DFT results

YHgPb [P-62m]
functional: DFT (r2SCAN)
volumetric mass density: 10.21 g/cc
formation energy ΔEcp relative to the most competing phases: 143 meV atom⁻¹
atomization energy per atom: 2.84 eV atom⁻¹
DOS(EF): 0.73 per eV per atom

La₂CF [R3̄m]
functional: DFT (PBEsol)
volumetric mass density: 6.78 g/cc
DOS(EF): 0.37 per eV per atom